At the r2SCAN + spin-orbit coupling level, holes in Mg₅ZnN₄ (No. 59) shows a Seebeck coefficient S at T = 300 K and doping concentration 1e+18 cm⁻³ of 658 μV K⁻¹, a Seebeck coefficient S at T = 300 K and doping concentration 1e+19 cm⁻³ of 460 μV K⁻¹, a Seebeck coefficient S at T = 300 K and doping concentration 1e+20 cm⁻³ of 269 μV K⁻¹ and a Seebeck coefficient S at T = 300 K and doping concentration 1e+21 cm⁻³ of 102 μV K⁻¹. According to HSE06 + spin-orbit coupling, electrons in LaOBr (P4/nmm) has a Seebeck coefficient S at T = 300 K and doping concentration 1e+18 cm⁻³ of -427 μV K⁻¹, a Seebeck coefficient S at T = 300 K and doping concentration 1e+19 cm⁻³ of -235 μV K⁻¹ and a Seebeck coefficient S at T = 300 K and doping concentration 1e+20 cm⁻³ of -83 μV K⁻¹. According to r2SCAN + spin-orbit coupling, electrons in ErBi₂O₄Br (No. 123) has a Seebeck coefficient S at T = 300 K and doping concentration 1e+18 cm⁻³ of -340 μV K⁻¹, a Seebeck coefficient S at T = 300 K and doping concentration 1e+19 cm⁻³ of -157 μV K⁻¹ and a Seebeck coefficient S at T = 300 K and doping concentration 1e+20 cm⁻³ of -44 μV K⁻¹. At the HSE06 + spin-orbit coupling level, electrons in NaNbO₂ (No. 194) shows a Seebeck coefficient S at T = 300 K and doping concentration 1e+18 cm⁻³ of -684 μV K⁻¹, a Seebeck coefficient S at T = 300 K and doping concentration 1e+19 cm⁻³ of -486 μV K⁻¹, a Seebeck coefficient S at T = 300 K and doping concentration 1e+20 cm⁻³ of -291 μV K⁻¹ and a Seebeck coefficient S at T = 300 K and doping concentration 1e+21 cm⁻³ of -126 μV K⁻¹. According to HSE06 + spin-orbit coupling, holes in α-GaF₃ (remark: The holes are so heavy that they may hop rather than move in bands, which the calculation assumes) has a Seebeck coefficient S at T = 300 K and doping concentration 1e+18 cm⁻³ of 858 μV K⁻¹, a Seebeck coefficient S at T = 300 K and doping concentration 1e+19 cm⁻³ of 660 μV K⁻¹, a Seebeck coefficient S at T = 300 K and doping concentration 1e+20 cm⁻³ of 462 μV K⁻¹ and a Seebeck coefficient S at T = 300 K and doping concentration 1e+21 cm⁻³ of 266 μV K⁻¹. At the r2SCAN + spin-orbit coupling level, holes in MgZrO₃ (No. 161) (remark: The holes are so heavy that they may hop rather than move in bands, which the calculation assumes) shows a Seebeck coefficient S at T = 300 K and doping concentration 1e+18 cm⁻³ of 853 μV K⁻¹, a Seebeck coefficient S at T = 300 K and doping concentration 1e+19 cm⁻³ of 655 μV K⁻¹, a Seebeck coefficient S at T = 300 K and doping concentration 1e+20 cm⁻³ of 456 μV K⁻¹ and a Seebeck coefficient S at T = 300 K and doping concentration 1e+21 cm⁻³ of 258 μV K⁻¹. According to HSE06 + spin-orbit coupling, holes in AgGe₂BO₆ (No. 15) (remark: The holes are so heavy that they may hop rather than move in bands, which the calculation assumes) has a Seebeck coefficient S at T = 300 K and doping concentration 1e+18 cm⁻³ of 805 μV K⁻¹, a Seebeck coefficient S at T = 300 K and doping concentration 1e+19 cm⁻³ of 607 μV K⁻¹, a Seebeck coefficient S at T = 300 K and doping concentration 1e+20 cm⁻³ of 408 μV K⁻¹ and a Seebeck coefficient S at T = 300 K and doping concentration 1e+21 cm⁻³ of 207 μV K⁻¹. According to r2SCAN + spin-orbit coupling, holes in RbSb₄F₁₃ (No. 87) (remark: The holes are so heavy that they may hop rather than move in bands, which the calculation assumes) has a Seebeck coefficient S at T = 300 K and doping concentration 1e+18 cm⁻³ of 746 μV K⁻¹, a Seebeck coefficient S at T = 300 K and doping concentration 1e+19 cm⁻³ of 547 μV K⁻¹, a Seebeck coefficient S at T = 300 K and doping concentration 1e+20 cm⁻³ of 349 μV K⁻¹ and a Seebeck coefficient S at T = 300 K and doping concentration 1e+21 cm⁻³ of 155 μV K⁻¹. At the r2SCAN + spin-orbit coupling level, holes in ilmenite-type CuVO3 (R-3) (remark: The undoped crystal's own electrons and holes change the coefficient by 10 μV/K or more up to 10¹⁹ per cm³ at 600 K and up to 10²⁰ at 900 K, and the second set's often at heavier doping and lower temperature too. Those values, of which some even have their sign reversed, hang on the gap, and on giving electrons and holes the same relaxation time. r2SCAN usually makes a gap too narrow. HSE06 gives these bands a gap of 1.43 eV) shows a Seebeck coefficient S at T = 300 K and doping concentration 1e+18 cm⁻³ of 825 μV K⁻¹, a Seebeck coefficient S at T = 300 K and doping concentration 1e+19 cm⁻³ of 627 μV K⁻¹, a Seebeck coefficient S at T = 300 K and doping concentration 1e+20 cm⁻³ of 429 μV K⁻¹ and a Seebeck coefficient S at T = 300 K and doping concentration 1e+21 cm⁻³ of 234 μV K⁻¹. At the r2SCAN + spin-orbit coupling level, electrons in CsLiSO3·2H2O (Cm) shows a Seebeck coefficient S at T = 300 K and doping concentration 1e+18 cm⁻³ of -593 μV K⁻¹, a Seebeck coefficient S at T = 300 K and doping concentration 1e+19 cm⁻³ of -396 μV K⁻¹, a Seebeck coefficient S at T = 300 K and doping concentration 1e+20 cm⁻³ of -207 μV K⁻¹ and a Seebeck coefficient S at T = 300 K and doping concentration 1e+21 cm⁻³ of -73 μV K⁻¹. At the HSE06 + spin-orbit coupling level, holes in CaP₃ (No. 2) shows a Seebeck coefficient S at T = 300 K and doping concentration 1e+18 cm⁻³ of 424 μV K⁻¹, a Seebeck coefficient S at T = 300 K and doping concentration 1e+19 cm⁻³ of 234 μV K⁻¹, a Seebeck coefficient S at T = 300 K and doping concentration 1e+20 cm⁻³ of 89 μV K⁻¹ and a Seebeck coefficient S at T = 300 K and doping concentration 1e+21 cm⁻³ of 29 μV K⁻¹. According to HSE06 + spin-orbit coupling, holes in ZnSO₄ (No. 62) has a Seebeck coefficient S at T = 300 K and doping concentration 1e+18 cm⁻³ of 688 μV K⁻¹, a Seebeck coefficient S at T = 300 K and doping concentration 1e+19 cm⁻³ of 490 μV K⁻¹, a Seebeck coefficient S at T = 300 K and doping concentration 1e+20 cm⁻³ of 293 μV K⁻¹ and a Seebeck coefficient S at T = 300 K and doping concentration 1e+21 cm⁻³ of 115 μV K⁻¹.